DFT results

Crystal, Symmetry, Case, Theory, Remark, Result
amorphous In-Ga-Zn oxide (In:Ga:Zn = 1:2:1), -, "In atom (bonded to 5 O; 3.47 Å from the defect) at interstitial H (charge +1; as a hydroxyl; nearest metals In at 2.7 Å, Ga at 2.9 Å, In at 2.9 Å, Ga at 3.2 Å and Ga at 3.3 Å)", LAK on r²SCAN geometries, "such values missed their lab check, which had only other elements; a learned potential made the glass; includes a lasting rearrangement of the glass", C_Q(¹¹⁵In) 220 MHz
gas-phase dissociative electron attachment e⁻ + FeCp(OH) → Fe(OH)⁻ + Cp, -, -, B2GP-PLYP-D3(BJ)//ωB97X-D3(BJ), not checked against measurements, thermodynamic energy threshold E_thr at 0 K 2.51 eV
molybdenum, Im-3m, "interstitial carbon atom at a ⟨100⟩-type edge dislocation, slip vector ⟨100⟩ on (011), line sense along ⟨011⟩, one defect per 8.9 Å of dislocation length", r²SCAN on PBEsol geometries, this method missed its lab check in other metals, "segregation energy to the dislocation, sign chosen so that positive means attraction 2.65 eV"
amorphous InGaZnO4, -, "H atom (neighbours Ga at 1.59 Å (which has 3 O), Zn at 1.88 Å (4 O); nearest O at 2.59 and 2.79 Å) at an O vacancy holding one H (charge -1; as H on metal; the missing O was bonded to 1 In, 1 Ga and 1 Zn; nearest metals Ga at 1.8 Å, Zn at 2.1 Å, In at 2.6 Å, Zn at 2.7 Å and Zn at 3.3 Å)", LAK on r²SCAN geometries, "such values missed their lab check, which had only other elements; a learned potential made the glass; it may ionize in a larger cell; metals trap two of the electrons, and in HSE06 such forms are almost never as stable as charge +1; includes a lasting rearrangement of the glass", ²H quadrupole coupling constant C_Q 0.078 MHz; asymmetry parameter of the nuclear quadrupole interaction 0.25
gas-phase dissociation Al(nBu)Cl2 → Al(nBu)Cl + Cl, -, -, r²SCAN-D4//ωB97X-D3(BJ), not checked against measurements, energy required to break the bond at T = 0 K 5.04 eV
gas-phase ion-pair formation e⁻ + Mo(NtBu)Cl2 → MoCl2⁻ + NtBu⁺ (rearranged) + e⁻, -, -, ωB97M-V//ωB97X-D3(BJ), not checked against measurements, thermodynamic energy threshold E_thr at 0 K 8.43 eV
the gas-phase reaction Si(OMe)3(OiPr) → Si(OMe)3 + OiPr, -, -, a collision-limit estimate on r²SCAN-D4//PBE0-D3(BJ), not checked against measurements, upper bound on log10(k∞/s⁻¹) at 200 °C -34.1; upper bound on log10(k∞/s⁻¹) at 300 °C -24.6; upper bound on log10(k∞/s⁻¹) at 400 °C -17.9
bare C54-phase TiSi2(001), -, "C atom (bonded to H and 2 C; 3.3 Å above the adsorbate-free surface's top heavy atom) of intact adsorbed pyridine, coverage 0.64 × 10¹⁴ cm⁻²", RPBE ΔSCF on r²SCAN+rVV10 geometries, "not checked against measurements; the thin slab distorts; the surface is metastable, as it has a lower form", "core-level C 1s binding-energy shift (relative to C bonded to H and 2 C in gaseous pyridine, 1.39 and 1.39 Å from its heavy neighbours, after adding the adsorbate-free surface's work function) -2.68 eV"
"polar o-phase HfO2 with Zr replacing 25% of the cations plane by plane, in adjacent cation planes normal to its b axis", -, Hf24Zr8O64 cell at its equilibrium lattice parameters, HSE, not checked against measurements, orientationally averaged ε∞ 4.49
bare Pt(111), -, "ethanol adsorbed, 1.07 nm² cell", r²SCAN+rVV10, its electronic state is in doubt, "closest O···Pt contact, O of the molecule to Pt of the surface 2.28 Å; total Bader charge of the adsorbed molecule 0.11 e"
AlCl3 on anatase TiO2(101) fluorinated to 5.2 nm⁻² terminal F plus 5.2 nm⁻² bridging F, -, "molecular adsorbate, areal density 0.86 nm⁻²", r²SCAN+rVV10, "not checked against measurements; counts from the monomer, though the vapour can be largely dimers", "energy of adsorption, negative when adsorption is favorable -1.00 eV"
the reaction CoCl2(g) + H2O(g) → Co(s) + 1/2 O2(g) + 2 HCl(g), -, -, ωB97M-V with measured sublimation enthalpies, this method missed its lab check, enthalpy of reaction at 298 K 1.52 eV
indium(III) arsenide, -, "point defect B_As, q = -2", HSE06 (partly with r²SCAN force constants) + T-matrix, not checked against measurements; the defect's scattering is probably a little low; a weak resonance can come from the cell's size, phonon frequency at the scattering resonance 2.5 THz
bare RuAl(110), -, "surface Ru atom (bonded to 6 Al and 4 Ru, and to 2 F of the adsorbate; 0.1 Å above the adsorbate-free surface's top heavy atom) beside reacted CF3 (split into CF (on Ru) and 2 × F (on Al and Ru)), coverage 1.00 per nm²", r²SCAN+rVV10, other products may be lower, minimum Ru–Al bond length 2.51 Å; distance from Ru to its farthest bonded Al neighbor 2.82 Å; shortest Ru–Ru bond 2.90 Å; longest Ru–Ru bond length 3.01 Å; closest Ru–F contact distance to the adsorbate 2.38 Å; longest surface–adsorbate Ru–F bond 2.40 Å
amorphous HfO2 with 6.7 OH/nm², -, "reaction O-H* + HfCp(NMe2)3 → O-Hf(C5H5)(NMe2)2* + HNMe2 (HfCp(NMe2)3 = (cyclopentadienyl)tris(dimethylamido)hafnium) at a full inhibitor layer of ethanethiol (bound by EtSH + OH* → C2H5S* + H2O; 3.3 per nm²), 1.19 nm² supercell", ωB97M-V//r²SCAN+rVV10, "not checked against measurements; a surface atom is drawn up, over an unknown barrier; an unconfirmed saddle; one patch of a glass that a learned potential made", "ΔETS (vs. separated reactants) -0.22 eV; reaction barrier from the adsorbed state 0.82 eV; ETS(inhibited) − ETS(uninhibited), each at its best site 1.58 eV"
an O vacancy with added H and F near the interface of amorphous HfO2 on amorphous InGaZn4O7, -, 0.6 Å into the amorphous InGaZn4O7 from interface 1, HSE, one site in one model; one charge is only metastable; this method missed its lab check, "Et − Ev (+2/+1), a-InGaZn4O7 5.49 eV"
Ta2Si, I4/mcm, interstitial Si, GGA-PBEsol, the same calculation in r2SCAN missed its lab check on diffusion in compounds; a lower path may exist, "activation energy for migration within the ab plane 2.14 eV; sum of defect formation energy and basal-plane migration barrier, stoichiometric crystal at 300 °C 7.29 eV"
the gas-phase dissociation SiCl(NH2) → Si(NH2) + Cl, -, -, PBE0-D3(BJ)//ωB97X-D3(BJ), not checked against measurements, energy required to break the bond at T = 0 K 4.45 eV
CsCl-type LaZn, -, cell and coordinates from the r²SCAN meta-GGA, r²SCAN with spin–orbit coupling, the lattice has imaginary phonons at 295 K in one or more functionals, ρλ at constant λ 12.3 ×10⁻¹⁶ Ω m²
removal of OH from gaseous SeO2(OH) to leave SeO2, -, -, r²SCAN-D4//ωB97X-D3(BJ), not checked against measurements, energy required to break the bond at T = 0 K 1.21 eV
activated complex of the gas-phase reaction in which Si2H6 silylates CuCl to yield Cu(SiH3) and SiH3Cl, -, on the singlet potential energy surface, ωB97X-D3(BJ), -, r_Cu–Cl (breaking bond) 2.15 Å; Mayer bond order of the breaking Cu–Cl bond 0.71; Si–Si distance of the bond being broken 3.21 Å; Mayer bond index of the cleaving Si–Si bond 0.16; forming Cu–Si bond length 2.27 Å; Mayer bond order of the developing copper–silicon bond 0.85
NH2N on N-terminated ε-TaN(10-11), -, -, optB88-vdW//rev-vdW-DF2, the same calculation in rev-vdW-DF2 missed its lab check, formation energy relative to NH3(g) and H2(g) -0.59 eV
CN* → C* + N* on CN-precovered Ru(0001) (3.9 CN/nm²), -, surface cell area 1.02 nm², harmonic transition-state theory on RPBE//rev-vdW-DF2, -, "log₁₀ of the forward rate constant kf (s⁻¹) at 200 °C -4.7; log₁₀ of the forward rate constant kf (s⁻¹) at 300 °C -1.7; log₁₀ of the forward rate constant kf (s⁻¹) at 400 °C 0.3; log10 of the reverse rate coefficient in s⁻¹ per surface site at 300 °C, for unit coverages of the reacting species -3.4"
the gas-phase reaction GaH2(OMe) → GaH2 + OMe, -, -, r²SCAN-D4//PBE0-D3(BJ), not checked against measurements, BDE_298 370.7 kJ/mol
electron-impact fragmentation of NbCl5(CO) gas into the cation NbCl4(CO)⁺ and the atomic anion Cl⁻, -, -, ωB97M-V//ωB97X-D3(BJ), not checked against measurements, thermodynamic energy threshold E_thr at 0 K 7.03 eV
EI fragmentation pathway AuI + e⁻ → Au⁺ + I + 2e⁻ (gas phase), -, -, PBE0-D3(BJ)//ωB97X-D3(BJ), "not checked against measurements; includes a large, rough spin-orbit shift", thermodynamic energy threshold E_thr at 0 K 11.62 eV
SiClOH(a) → OH(a) + SiCl(a) at the Si-terminated Mo5Si3(110) surface, -, -, harmonic transition-state theory on rev-vdW-DF2, this method missed its lab check on barriers, "log₁₀ of the forward rate constant kf (s⁻¹) at 200 °C 3.1; log₁₀ of the forward rate constant kf (s⁻¹) at 300 °C 4.7; log₁₀ of the forward rate constant kf (s⁻¹) at 400 °C 5.9; log10 of the reverse rate coefficient in s⁻¹ per surface site at 300 °C, for unit coverages of the reacting species 7.0"
the hcp Ru(0001) / fcc Ir(111) junction, -, "the lowest in energy of 3 small samples, listed from the bottom up, strained by up to 0.3%, close-packed rows parallel, with about 25% of the atoms exchanged at random between the two interfacial planes", r²SCAN + Landauer transport, "this method missed its lab check on sharp joins of pure metals; the mixing is imposed, and needn't be stable", "area-specific resistance 0.310 fΩ m²; mean electron reflectivity seen from the lower Ru 31.8 %; electron reflection coefficient R (mean), top Ir side incidence 39.5 %; Landauer conductance per unit area 1.150 ×10¹⁵ S/m²"
aqueous reaction Si(CH3)3(NHSi(OH)3) + H3PO4 → Si(CH3)3(NH2) + Si(OH)3(OP(O)(OH)2), -, "undissociated solutes at 1 mol L⁻¹ in pure water, no explicit solvent molecules", LC-ωPBE-D3(BJ)/SMD//B3LYP-D4, checked against only a few measurements, Gibbs free energy of reaction at 25 °C -24.2 kJ/mol
AuAl2, Fm-3m, "fluorite-type structure, in shear on (001) along [100], other stresses relaxed", r²SCAN, the structure may change to another form before the highest stress, elastic strain energy per atom at a shear strain of 26.2% 122.9 meV/atom; elastic strain energy per atom at a shear strain of 28% 133.2 meV/atom
layer of adsorbed CN on silicon-terminated NbSi2 (10-12), -, surface cell area 1.53 nm², rev-vdW-DF2, not checked against measurements; lies above a mixture of thinner and denser layers in rev-vdW-DF2, "ΔEf per adsorbate at θ = 7.8 nm⁻² (ref. CH4(g), NH3(g), H2(g)) 2.36 eV"
scandium monogermanide, Cmcm, "structure optimized with r2SCAN, axes chosen so that b > a > c", PBEsol + Boltzmann transport with a constant mean free path, the same calculation in r2SCAN missed its lab check; so anisotropic that a polycrystal's value can lie far from the mean, "ordinary RH (B ∥ a, B → 0, 295 K) -0.651 ×10⁻¹⁰ m³/C; ordinary RH (B ∥ b, B → 0, 295 K) 1.63 ×10⁻¹⁰ m³/C; 295 K low-field ordinary Hall coefficient (B along c, electrons negative, holes positive) 7.72 ×10⁻¹⁰ m³/C; direction-averaged initial slope dρ_H/dB of the ordinary Hall resistivity at 295 K (negative if electron-like) 2.90 ×10⁻¹⁰ m³/C"